Calculated properties

Formula; Symmetry; Case; Functional; Remark; Lowest stable net charge [e]
monoclinic HfO2; P21/c; Al on Hf's site next to Sr on Hf's site; hybrid DFT (HSE06); shallow levels aren't counted; -3